Crystal	Symmetry	Case	Method	Remark	Result	measured
Ge2SiAs3	C2/m	Se on As's site, site 4i at 0.34 0 0.33, in the growth that favours it most	r²SCAN+rVV10 with HSE06 band edges	-	defect formation energy at mid-gap 0.96 eV	-
m-ZrO2	-	interstitial H adjacent to a vacancy on the Zr sublattice	HSE06	the host may rearrange around v_Zr–H_i(+1); the host may rearrange around v_Zr(0); v_Zr can rearrange into a lower defect	binding energy E_b (Fermi level at the host's own trapped hole's level, positive means attraction) 1.07 eV	-
Si-I	-	interstitial K	DD-RSH-CAM	-	(+1/0) CTL above the VBM 1.06 eV; (+1/0) CTL below the CBM 0.03 eV	Si (Fd-3m): defect level below the conduction band 0.1 eV (for K, donor, interstitial, implanted, annealed 670 C), defect level below the conduction band 0.073 eV (for K, donor, interstitial, ion-implanted, annealed 620 C)
Al3Y5C4	P4/mbm, tetragonal	(210) surface, top layer YC, then Al	r²SCAN	-	work function φ 3.13 eV	-